Calculated properties

formula  symmetry  system  functional  remark  result
Y3Pd2Hg4 intermetallic  #12  -  DFT (r2SCAN)  -  mean distance between the mercury site and the 3 closest atoms 2.784 angstrom
Pd5PbP  P4/mmm  -  LAK  -  DOS near E_F (about ±0.2 eV) 0.426 states/eV per atom
p-chloranil (C6Cl4O2)  -  (001) biaxial strain, ε = -0.75%  DSH  -  theoretical band gap E_g 4.32 eV
Mg2Zn5S4Se3  #160  -  hybrid DFT (HSE06)  -  ρ_calc 3.976 g/cm3; average nearest-neighbor distance 2.392 angstrom; unit-cell edge length a 3.961 angstrom; cell parameter along the c axis 68.30 angstrom; mean distance between the magnesium site and the 4 closest atoms 2.492 angstrom
sodium gallium selenide NaGaSe2  #72  -  rev-vdW-DF2  -  hole eff. mass (directional harmonic avg.) 0.610 m₀
tantalum nickel silicide TaNiSi2  #63  -  hybrid DFT (HSE06)  -  ΔH_f -0.35 eV per atom
Mg3HgSSe3  Pm  -  hybrid DFT (HSE06)  -  theoretical band gap E_g 2.26 eV
La5Ag4Zn intermetallic  #123  -  PET-OMAD-S (machine-learned potential)  doubtful: it relaxed to a cell whose proportions differ from the given one's by over 8%  elastic tensor component C44 20.12 GPa; Poisson's ratio ν_H in the Hill approximation 0.404
Y2S2Se  #12  -  DFT (r2SCAN)  -  ΔH_f -2.34 eV per atom
HgZn4SeTe4  Cm  at 3 GPa  DFT-PBEsol  -  hole eff. mass (directional harmonic avg.) 0.367 m₀
COS  R3m  at 8 GPa  DFT (LDA)  -  cell volume per atom 13.4 A^3/atom
titanium chromium nitride Ti3CrN4  #166  -  DFT-PBEsol  -  cell volume per atom 9.1 A^3/atom
S  #139  P = 1 GPa  r2SCAN+D3(BJ)  -  change in cell volume -3.558 %
platinum indium germanide Pt5InGe  #123  -  DFT (LDA)  -  bulk elastic modulus 237 GPa
aluminum titanium oxide Al2TiO5  #58  -  DD-PBE0  -  theoretical smallest direct gap 6.791 eV
MgCN2  #166  under biaxial strain of -1.5% in the (11-20) plane, other dimensions fixed  hybrid DFT (HSE06)  -  theoretical smallest direct gap 5.870 eV; hole eff. mass (directional harmonic avg.) 1.110 m₀; total energy per atom referenced to zero strain 5.256 meV/atom; ⟨σ_∥⟩ (tension positive) -5.319 GPa
Lu2Co2O3Se2  #139  -  hybrid DFT (HSE06)  not the ground state  magnetization M 0.67 μB per atom
strontium lead oxide Sr3Pb5O8  #107  -  hybrid DFT (HSE06)  -  photon energy at which the absorption coefficient reaches 10 μm⁻¹ 3.167 eV; R at 589 nm 18.37 %; index of refraction at 589 nm 2.500; optical constant k at λ = 589 nm 0.000; index of refraction at 193 nm 1.998; optical constant k at λ = 193 nm 1.574
indium telluride In3Te  #44  -  HSEsol  -  cell volume per atom 28.1 A^3/atom
thallium telluride Tl2Te  #164  -  hybrid DFT (HSE06)  doubtful: two programs disagree under PBEsol  unit-cell edge length a 4.813 angstrom
PbGe4S2Te3  Cm  -  hybrid DFT (HSE06)  doubtful  theoretical band gap E_g 0.55 eV
lanthanum tantalum oxide LaTaO4  #88  P = 20 GPa  DFT-PBEsol  -  hole eff. mass (directional harmonic avg.) 2.036 m₀
LiNbCoAl intermetallic  #216  under uniaxial strain of -2.4% in the [110] direction, other dimensions fixed  hybrid DFT (HSE06)  -  theoretical smallest direct gap 1.419 eV; median of the energy distribution of optical transitions 2.922 eV; total energy per atom referenced to zero strain 7.831 meV/atom; uniaxial tensile stress (negative in compression) -8.077 GPa
magnesium cadmium zinc telluride MgCd5ZnTe7  #160  -  DFT-PBEsol  -  CBM effective mass 0.08 m₀
potassium sodium gold arsenide K3NaAu2As2  #6  P = 4 GPa  B3LYP  -  theoretical band gap E_g 1.86 eV
V7Rh intermetallic  #139  (001) biaxial strain, ε = -3%  rMS-RPBEl  -  total energy per atom referenced to zero strain 28.89 meV/atom; ⟨σ_∥⟩ (tension positive) -12.29 GPa
Hg3Bi2S2Cl8  #12  -  r2SCAN+D4  -  CBM effective mass 1.42 m₀
TaSi5CGe5  #156  -  rSCAN  doubtful: it includes the strain energy of another functional's geometry  ΔH_f 0.41 eV per atom
Hf2PtNiGe2  R3m  -  DFT-PBEsol  -  Debye temperature derived from elastic moduli 320.3 K
Mo4Co3Ir intermetallic  #25  -  DFT-PBEsol  -  cell volume per atom 13.1 A^3/atom
lanthanum zinc phosphide LaZnP  #194  -  PET-OMAD-S (machine-learned potential)  -  ΔH_f -0.90 eV per atom
yttrium zirconium oxide Y3ZrO  #221  -  DFT (LDA)  -  cell volume per atom 21.1 A^3/atom